| Formula | Case | Theory | Remark | Harmonic frequency [1/cm] |
|---|---|---|---|---|
| OH-terminated α-cristobalite SiO2(101) with 4.9 single Si-OH groups per nm² | band of the O-H stretch of OH bonded to Si (one mode per cell) at the reacting site after the step O-H* + Hf(OiPr)4 → O-Hf(OiPr)3* + iPrOH, 1.6 nm² cell | rev-vdW-DF2 | such values missed their lab check in r2SCAN+rVV10; the product may have lower forms | 3672 |